r2SCAN meta-GGA predicts that the (11-20) surface of LaAlH6 (space group R-3m) (ending in 2 H over LaAlH2) has a filled surface-state level above E<sub>v</sub> of 0.29 eV and an isotropic surface stress f (tensile positive) of 0.5 N/m.
r2SCAN meta-GGA predicts that a (01-15) slab of Cu1 Gd1 O2 (space group R-3m) (terminated by half a plane of GdO<sub>2</sub>, with Cu beneath) has a filled surface-state level above E<sub>v</sub> of 0.57 eV, an empty surface state depth below E<sub>C</sub> of 0.89 eV and an isotropic surface stress f (tensile positive) of 1.1 N/m.
r2SCAN+rVV10 predicts that a (11-1) slab of Cs1 Ga1 Te2 (space group C2/c) (Cs-terminated, with Te and Cs<sub>2</sub>Te<sub>2</sub> beneath) has a filled surface-state level above E<sub>v</sub> of 0.82 eV, an empty surface state depth below E<sub>C</sub> of 0.58 eV and an isotropic surface stress f (tensile positive) of 0.0 N/m.
r2SCAN meta-GGA gives a (100) slab of Cu1 O7 Sr1 V2 (space group Pnma) (O-terminated, with O and V beneath) a filled surface-state level above E<sub>v</sub> of 0.36 eV and an isotropic surface stress f (tensile positive) of 0.9 N/m.
r2SCAN meta-GGA gives the (101) surface of SrSi2B2O8 (space group Pnma) (ending in half a plane of O over Sr) a filled surface-state level above E<sub>v</sub> of 0.58 eV, an empty surface state depth below E<sub>C</sub> of 0.50 eV and an isotropic surface stress f (tensile positive) of 0.2 N/m.
r2SCAN meta-GGA predicts that a (110) slab of Ag5 F8 In1 (space group C2/m) (terminated by half a plane of Ag, with Ag and F beneath) has a filled surface-state level above E<sub>v</sub> of 0.18 eV and an isotropic surface stress f (tensile positive) of -0.1 N/m.
r2SCAN meta-GGA gives a (001) slab of As2 Ga1 Li1 O7 (space group C2) (terminated by half a plane of LiGa, with O beneath) a filled surface-state level above E<sub>v</sub> of 0.82 eV and an isotropic surface stress f (tensile positive) of -1.6 N/m.
r2SCAN meta-GGA predicts that a (100) slab of Ba1 Cr1 O4 (space group Pnma) (BaO-terminated, with O beneath) has a filled surface-state level above E<sub>v</sub> of 0.27 eV, an empty surface state depth below E<sub>C</sub> of 0.16 eV and an isotropic surface stress f (tensile positive) of 0.1 N/m.
r2SCAN meta-GGA gives the (10-10) surface of PbPtF6 (space group R-3m) (ending in F over 2 F and PbPt) a filled surface-state level above E<sub>v</sub> of 0.55 eV and an isotropic surface stress f (tensile positive) of 0.6 N/m.
r2SCAN meta-GGA gives a (111) slab of podlesnoite (BaCa<sub>2</sub>(CO<sub>3</sub>)<sub>2</sub>F<sub>2</sub>) (O-terminated, with O and CaC beneath) a filled surface-state level above E<sub>v</sub> of 0.37 eV and an isotropic surface stress f (tensile positive) of 0.3 N/m.
r2SCAN meta-GGA predicts that a (10-14) slab of O6 Sb1 Sr2 Y1 (space group R-3) (O-terminated, with O and Sr<sub>2</sub>YSbO<sub>2</sub> beneath) has a filled surface-state level above E<sub>v</sub> of 0.63 eV, an empty surface state depth below E<sub>C</sub> of 1.18 eV and an isotropic surface stress f (tensile positive) of 0.7 N/m.
r2SCAN meta-GGA predicts that the (10-10) surface of CaAs2O6 (space group P-31m) (ending in 2 O over As) has a filled surface-state level above E<sub>v</sub> of 0.59 eV and an isotropic surface stress f (tensile positive) of 1.6 N/m.
r2SCAN meta-GGA predicts that a (100) slab of Ag1 B3 O5 (space group Pna2<sub>1</sub>) (O-terminated, with O and B beneath) has a filled surface-state level above E<sub>v</sub> of 0.66 eV and an isotropic surface stress f (tensile positive) of 0.3 N/m.
r2SCAN+rVV10 gives the (011) surface of Ba3NbP3O (space group Pnma) (ending in BaP over BaP and NbO) a filled surface-state level above E<sub>v</sub> of 0.42 eV and an isotropic surface stress f (tensile positive) of 0.0 N/m.
r2SCAN meta-GGA gives a (010) slab of β-NaFeO2-type MgSnN<sub>2</sub> (MgSnN<sub>2</sub>-terminated, with MgSnN<sub>2</sub>, pattern: 1 of 2 that end so beneath) a filled surface-state level above E<sub>v</sub> of 0.28 eV and an isotropic surface stress f (tensile positive) of -0.5 N/m.
r2SCAN meta-GGA gives the (101) surface of Rb3MnH5 (space group I4/mcm) (ending in half a plane of H over H and Rb) a filled surface-state level above E<sub>v</sub> of 0.61 eV and an isotropic surface stress f (tensile positive) of 0.0 N/m.